Q: What does Meep, on r2SCAN+U with the gap of HSE06 give for lithium manganese oxide (Li₂Mn₅O₁₀) in P1̄, triclinic?
A: The ER of the wire-grid polarizer (WGP) at 365 nm is 6.6 dB and the wire-grid transmission for the passed polarisation at 365 nm is 82 %.

Task: estimate the Meep, on r2SCAN result for W3MoAl4B4 in Imm2.
Answer: ER of the wire-grid polarizer (WGP) at 365 nm 53.5 dB and wire-grid transmission for the passed polarisation at 365 nm 58 %